First-principles data

Pd16Zr6Si7 in Fm-3m / r²SCAN / enthalpy of formation: -0.79 eV/atom
La4Mg3MnBi4 in P-42m / r2SCAN+rVV10 (remark: the magnetic order is undecided) / net magnetization: 0.23 μB/atom
Pt7Ge(101) surface in I-42m / r²SCAN / surface energy γ: 1.45 J/m^2
GaRh3As2(001) surface in P2_1/m / r²SCAN / ΔE_ads of undissociated CH4 at the r²SCAN level: -0.07 eV
Ta3Sc6C8Br in P6_3/mmc / r²SCAN / V/N: 12.9 A^3/atom
AlNdO3(100) surface in I4/mcm / r²SCAN (remark: 4f levels left out) / E_vac − E_VBM: 6.64 eV
Cr3BO6 in Pnma, ion: O, by: vacancy, directions: 1 / a search for hops corrected in HSE06 (with a learned potential, which alone relaxed some or all structures) (remark: here with no correction for the supercell's size) / HSE06 migration energy for vacancy-mediated O diffusion along the most favorable pathway: 1.77 eV
SrCaTeSe in R3m / HSE06 / calculated band-gap energy: 2.41 eV
Ta6Ir2Pt5Sn7 in C2 / r²SCAN / calculated band-gap energy: 0.94 eV
SrBa2O3 in Immm / r²SCAN / V/N: 19.9 A^3/atom
Zn3Sb4O6F6 in I-43m / HSE06 / enthalpy of formation: -1.86 eV/atom
LiTl5Ag4S10 in I-4 / r2SCAN+rVV10 / net magnetization: 0.00 μB/atom
CsCl-type BeCo / r²SCAN (remark: the magnetic order is undecided) / highest magnetic moment on any atom: 0.51 Bohr magnetons / volume magnetization μ0M: 0.31 T / unsigned degree of spin polarisation at EF: 64 % / energy advantage of parallel spin alignment over the best alternative arrangement: 3 meV per magnetic atom
Rb3GdHf2O4N2 in C2/m / r²SCAN / bulk modulus: 97 GPa
AlZn(10-14) surface in R-3m, slab: large / r²SCAN / Cl adsorption energy (r2SCAN): -1.32 eV
Tb2CdTe4 in Fd-3m, (311) surface / r²SCAN / surface energy γ: 0.49 J/m^2